First-principles data

- α-GaN, As atom occupying a N lattice site: DD-RSH-CAM free-to-bound emission linewidth at 300 K (electron capture in charge state +1) 0.46 eV